First-principles data

previously adsorbate-free (110) face of rutile-structure SnO2 in which 2 fluorine atoms take the place of each of 4.7 oxygen atoms per nm², reaction O(surface) + 2 HF(g) → 2 F(surface) + H2O(g), 1.29 nm² supercell by RPA@PBEsol//r2SCAN+rVV10 (remark: not checked against measurements; sensitive to the slab's thickness) -> mean reaction energy between zero coverage and this coverage -1.50 eV
S/Cu(100) with 7.9 S atoms nm⁻² adsorbed on the originally clean surface, reaction H2S(g) → S(surface) + H2(g), 1.01 nm² supercell by r2SCAN+rVV10 (remark: this method missed its lab check) -> mean reaction energy between zero coverage and this coverage -1.46 eV
initially bare Si0.5Ge0.5(100), with buckled dimers (p(2×2)), after adsorbing 9.8 Br per nm², reaction HBr(g) → Br(surface) + 1/2 H2(g), 1.23 nm² cell by rev-vdW-DF2//r2SCAN+rVV10 (remark: r2SCAN+rVV10 missed its lab check on metals; a rebuilt layer, which a real surface needn't reach; one random arrangement of the alloy) -> mean reaction energy between zero coverage and this coverage -1.18 eV
cubic TaN(100) + 15.6 F/nm² (adsorbed on the bare surface), reaction F(g) → F(surface), 0.77 nm² supercell by rev-vdW-DF2//r2SCAN+rVV10 (remark: not checked against measurements; a rebuilt layer, which a real surface needn't reach; r2SCAN+rVV10's magnetism here may be an artefact; the slab may be too thin; the starting surface has a lower form) -> mean reaction energy between zero coverage and this coverage -5.51 eV
Cl/Ir(100) with 6.8 Cl atoms nm⁻² adsorbed on the originally clean surface, reaction Cl(g) → Cl(surface), 1.18 nm² supercell by rev-vdW-DF2//r2SCAN+rVV10 (remark: r2SCAN+rVV10 missed its lab check) -> mean reaction energy between zero coverage and this coverage -3.45 eV
β-Si3N4(10-10) terminated by 4.5 NH2 and 4.5 NH per nm², after substitution of 4.5 NH2 per nm² by Br, reaction NH2(surface) + HBr(g) → Br(surface) + NH3(g), 1.32 nm² supercell by HSE06//r2SCAN+rVV10 (remark: not checked against measurements) -> mean reaction energy between zero coverage and this coverage 0.03 eV, mean energy change of the reaction on going from 3.0 nm⁻² to this coverage 0.15 eV
initially bare Ge(100), with buckled dimers (p(2×2)), after adsorbing 7.8 I per nm², reaction I(g) → I(surface), 1.28 nm² cell by RPBE//r2SCAN+rVV10 (remark: r2SCAN+rVV10 missed its lab check on metals; a rebuilt layer, which a real surface needn't reach) -> mean reaction energy between zero coverage and this coverage -1.72 eV
initially bare m-WO3(001) after substitution of 3.7 O/nm² by 2 Br per O removed, reaction O(surface) + 2 HBr(g) → 2 Br(surface) + H2O(g), 1.08 nm² supercell by HSE06//r2SCAN+rVV10 (remark: not checked against measurements) -> mean reaction energy between zero coverage and this coverage -0.29 eV, mean energy change of the reaction on going from 2.8 nm⁻² to this coverage -0.63 eV
initially bare α-Al2O3(0001), after replacing 5.1 O per nm² by S, reaction O(surface) + H2S(g) → S(surface) + H2O(g), 1.37 nm² supercell by rev-vdW-DF2//r2SCAN+rVV10 (remark: not checked against measurements; a rebuilt layer, which a real surface needn't reach) -> mean reaction energy between zero coverage and this coverage 0.56 eV, mean energy change of the reaction on going from 2.9 nm⁻² to this coverage 0.56 eV
(0001)-oriented GaN with NH2 (θ = 0.75) and NH3 (θ = 0.25) on separate top Ga atoms, after Cl-for-NH2 substitution at an areal density of 1.0 × 10¹⁴ cm⁻², reaction NH2(surface) + 1/2 Cl2(g) → Cl(surface) + 1/2 N2(g) + H2(g), 1.05 nm² supercell by HSE06//r2SCAN+rVV10 (remark: not checked against measurements; the polar slab has an unscreened field) -> mean reaction energy between zero coverage and this coverage -1.19 eV
rearranged form of bare monoclinic ZrO2(001), after adsorbing 0.9 HBr per nm², reaction HBr(g) → HBr(surface, split or whole), 1.07 nm² cell by rev-vdW-DF2//r2SCAN+rVV10 (remark: not checked against measurements) -> mean reaction energy between zero coverage and this coverage -2.57 eV
MgO(111) surface after fluorination (13.1 F in bridging sites per nm²) and adsorption of 4.4 HF per nm², reaction HF(g) → HF(surface, split or whole), 0.92 nm² supercell by rev-vdW-DF2//r2SCAN+rVV10 (remark: not checked against measurements; a rebuilt layer, which a real surface needn't reach) -> mean reaction energy between zero coverage and this coverage -1.02 eV, mean energy change of the reaction on going from 2.2 nm⁻² to this coverage -1.79 eV
initially bare 4H-SiC(11-20) after adsorption of 29.8 H per nm², reaction H(g) → H(surface), 1.07 nm² supercell by RPBE//r2SCAN+rVV10 (remark: r2SCAN+rVV10 missed its lab check on metals; a rebuilt layer, which a real surface needn't reach) -> mean reaction energy between zero coverage and this coverage -2.83 eV
rearranged form of fluorinated hexagonal La2O3(0001), with F, after adsorbing 0.8 HF per nm², reaction HF(g) → HF(surface, split or whole), 1.20 nm² supercell by RPBE//r2SCAN+rVV10 (remark: not checked against measurements; a rebuilt layer, which a real surface needn't reach) -> mean reaction energy between zero coverage and this coverage -0.45 eV
initially bare Ru(0001), after adsorbing 7.9 I per nm², reaction 1/2 I2(g) → I(surface), 0.76 nm² cell by r2SCAN+rVV10 (remark: this method missed its lab check) -> mean reaction energy between zero coverage and this coverage -1.86 eV, mean energy change of the reaction on going from 5.3 nm⁻² to this coverage 0.03 eV
initially bare α-MoO3(010), after adsorbing 1.5 HBr per nm², reaction HBr(g) → HBr(surface, split or whole), 1.29 nm² cell by RPBE//r2SCAN+rVV10 (remark: not checked against measurements; the slab may be too thin) -> mean reaction energy between zero coverage and this coverage 0.13 eV
initially bare TiN(100), after adsorbing 8.4 S per nm², reaction S(g) → S(surface), 0.71 nm² cell by rev-vdW-DF2//r2SCAN+rVV10 (remark: not checked against measurements; a rebuilt layer, which a real surface needn't reach; the slab may be too thin) -> mean reaction energy between zero coverage and this coverage -3.61 eV
F/Rh(100) with 13.9 F atoms nm⁻² adsorbed on the originally clean surface, reaction HF(g) → F(surface) + 1/2 H2(g), 1.15 nm² supercell by rev-vdW-DF2//r2SCAN+rVV10 (remark: r2SCAN+rVV10 missed its lab check) -> mean reaction energy between zero coverage and this coverage 0.23 eV
initially bare tetragonal SrTiO3(001), SrO-ended, after replacing 0.8 O per nm² by S, reaction O(surface) + 1/2 S2(g) → S(surface) + 1/2 O2(g), 1.21 nm² cell by r2SCAN+rVV10 (remark: not checked against measurements) -> mean reaction energy between zero coverage and this coverage 0.31 eV
Br-covered GaAs(110) at a coverage of 5.9 Br atoms/nm², starting from the clean surface, reaction HBr(g) → Br(surface) + 1/2 H2(g), 1.35 nm² supercell by HSE06//r2SCAN+rVV10 (remark: r2SCAN+rVV10 missed its lab check on metals; a rebuilt layer, which a real surface needn't reach) -> mean reaction energy between zero coverage and this coverage -0.92 eV
S/W(110) with 7.1 S atoms nm⁻² adsorbed on the originally clean surface, reaction 1/2 S2(g) → S(surface), 0.85 nm² supercell by RPBE//r2SCAN+rVV10 (remark: r2SCAN+rVV10 missed its lab check) -> mean reaction energy between zero coverage and this coverage -3.17 eV, mean energy change of the reaction on going from 4.7 nm⁻² to this coverage -2.83 eV
O/Au(111) with 1.1 O atoms nm⁻² adsorbed on the originally clean surface, reaction H2O(g) → O(surface) + H2(g), 0.87 nm² supercell by r2SCAN+rVV10 (remark: this method missed its lab check) -> mean reaction energy between zero coverage and this coverage 2.28 eV
initially clean NbN(100) with 1.3 nm⁻² of N replaced, each by 3 Cl, reaction N(surface) + 3 HCl(g) → 3 Cl(surface) + NH3(g), 0.78 nm² supercell by rev-vdW-DF2//r2SCAN+rVV10 (remark: not checked against measurements) -> mean reaction energy between zero coverage and this coverage -3.50 eV
I/Al(100) with 9.4 I atoms nm⁻² adsorbed on the originally clean surface, reaction 1/2 I2(g) → I(surface), 1.27 nm² supercell by rev-vdW-DF2//r2SCAN+rVV10 (remark: r2SCAN+rVV10 missed its lab check; a rebuilt layer, which a real surface needn't reach) -> mean reaction energy between zero coverage and this coverage -1.35 eV, mean energy change of the reaction on going from 6.3 nm⁻² to this coverage -1.06 eV
initially bare Si-Co-Si-trilayer-terminated CoSi2(111) after adsorption of 24.6 O per nm², reaction 1/2 O2(g) → O(surface), 1.10 nm² supercell by rev-vdW-DF2//r2SCAN+rVV10 (remark: not checked against measurements; a rebuilt layer, which a real surface needn't reach; the slab may be too thin) -> mean reaction energy between zero coverage and this coverage -3.96 eV, mean energy change of the reaction on going from 16.4 nm⁻² to this coverage -3.88 eV
hydroxylated (111) surface of bixbyite Y2O3 with 3.1 bridging OH groups per nm², following adsorption of 1.0 HCl per nm², reaction HCl(g) → HCl(surface, split or whole), 1.94 nm² supercell by HSE06//r2SCAN+rVV10 (remark: not checked against measurements; a rebuilt layer, which a real surface needn't reach) -> mean reaction energy between zero coverage and this coverage -2.45 eV, mean energy change of the reaction on going from 0.5 nm⁻² to this coverage -2.23 eV
Cl/Co(0001) with 9.5 Cl atoms nm⁻² adsorbed on the originally clean surface, reaction Cl(g) → Cl(surface), 0.63 nm² supercell by RPBE//r2SCAN+rVV10 (remark: r2SCAN+rVV10 missed its lab check) -> mean reaction energy between zero coverage and this coverage -2.68 eV
initially bare Pd(111), after adsorbing 11.4 O per nm², reaction 1/2 O2(g) → O(surface), 0.79 nm² cell by rev-vdW-DF2//r2SCAN+rVV10 (remark: r2SCAN+rVV10 missed its lab check; a rebuilt layer, which a real surface needn't reach; its electronic state is in doubt; r2SCAN+rVV10's magnetism here may be an artefact) -> mean reaction energy between zero coverage and this coverage -0.91 eV, mean energy change of the reaction on going from 7.6 nm⁻² to this coverage -0.60 eV
reconstructed SiO2 (α-cristobalite) (101) with NH2, after adsorbing 3.7 HCl per nm², reaction HCl(g) → HCl(surface, split or whole), 1.63 nm² supercell by rev-vdW-DF2//r2SCAN+rVV10 (remark: not checked against measurements; the surface is metastable, as it has a lower form) -> mean reaction energy between zero coverage and this coverage -0.94 eV, mean energy change of the reaction on going from 2.5 nm⁻² to this coverage -0.93 eV
initially bare rutile GeO2(110), after adsorbing 2.8 HCl per nm², reaction HCl(g) → HCl(surface, split or whole), 1.07 nm² cell by rev-vdW-DF2//r2SCAN+rVV10 (remark: not checked against measurements; sensitive to the slab's thickness) -> mean reaction energy between zero coverage and this coverage -1.54 eV, mean energy change of the reaction on going from 1.9 nm⁻² to this coverage -1.48 eV
I-adsorbed Si(100) (θ = 3.4 I/nm², clean starting surface: p(2×2), buckled dimers), reaction I(g) → I(surface), 1.18 nm² supercell by RPBE//r2SCAN+rVV10 (remark: r2SCAN+rVV10 missed its lab check on metals) -> mean reaction energy between zero coverage and this coverage -2.51 eV
S-covered ZrN(100) at a coverage of 1.2 S atoms/nm², starting from the clean surface, reaction 1/2 S2(g) → S(surface), 0.84 nm² supercell by RPBE//r2SCAN+rVV10 (remark: not checked against measurements) -> mean reaction energy between zero coverage and this coverage -1.96 eV